DFT results

amorphous Si3N4 with 4.3 NH2 and 4.3 NH per 100 Å² of surface, reaction N-H* + Ge2H6 → N-GeH3* + GeH4, surface cell area 1.16 nm², p = 10 Pa; transition-state theory on optB88-vdW//r2SCAN+rVV10 (remark: r2SCAN+rVV10 missed its lab check on sticking probabilities; its edge-sharing tetrahedra may be unusually reactive; one patch of a glass that a learned potential made; the slab has a lower form); Arrhenius activation energy of the reaction from the adsorbed state (250 °C) 1.34 eV; log10 of the rate constant of the reaction from the adsorbed state in s⁻¹ (250 °C) -0.6; log10 of the reverse rate constant in s⁻¹ (250 °C) 0.2; log10 of the reaction probability per collision (250 °C) -12.4
clean ruthenium (0001) surface, reaction Ru(EtCp)2 → C14H17Ru* + H* (by C-H scission; Ru(EtCp)2 = bis(ethylcyclopentadienyl)ruthenium) at a full inhibitor layer of butylphosphonic acid (bound by BuPO3H2 → PC4H10O3* + ½ H2; 5.7 per nm²), less one molecule per cell,, surface cell area 1.57 nm², p = 10 Pa; transition-state theory on optB88-vdW//r2SCAN+rVV10 (remark: not checked against measurements; the reference layer relaxed to a lower form; with estimated vibrations); Arrhenius activation energy of the reaction from the adsorbed state (250 °C) 1.89 eV; log10 of the rate constant of the reaction from the adsorbed state in s⁻¹ (250 °C) -5.3; log10 of the reverse rate constant in s⁻¹ (250 °C) 13.0; log10 of the reaction probability per collision (250 °C) -15.8
a-Al2O3 with a surface OH coverage of 7.2 per nm², reaction [CH3S]* + MoCl5 → Cl* + [CH3S]MoCl4 at a full inhibitor layer of methanethiol (bound by MeSH + OH* → CH3S* + H2O; 4.5 per nm²), surface cell area 1.11 nm², p = 10 Pa; transition-state theory on optB88-vdW//r2SCAN+rVV10 (remark: not checked against measurements; from a constrained structure, not a true saddle; one patch of a glass that a learned potential made; the products lie above the transition state; the slab has a lower form; with estimated vibrations); Arrhenius activation energy of the reaction from the adsorbed state (400 °C) 0.32 eV; log10 of the rate constant of the reaction from the adsorbed state in s⁻¹ (400 °C) 10.8; log10 of the reaction probability per collision (400 °C) 0.0
clean copper (111) surface, reaction Hf(MeCp)2Me(OMe) → Hf(MeCp)2(OMe)* + Me* (Hf(MeCp)2Me(OMe) = methoxo(methyl)bis(methylcyclopentadienyl)hafnium) at a full inhibitor layer of butanethiol (bound by BuSH → C4H9S* + ½ H2; 6.1 per nm²), less one molecule per cell,, surface cell area 1.48 nm², p = 10 Pa; transition-state theory on optB88-vdW//r2SCAN+rVV10 (remark: not checked against measurements; a lower path may exist; a surface atom is drawn up, over an unknown barrier; an unconfirmed saddle; with estimated vibrations); Arrhenius activation energy of the reaction from the adsorbed state (250 °C) 2.76 eV; log10 of the rate constant of the reaction from the adsorbed state in s⁻¹ (250 °C) -15.0; log10 of the forward rate per site in s⁻¹, ignoring the reverse reaction (250 °C) -21.7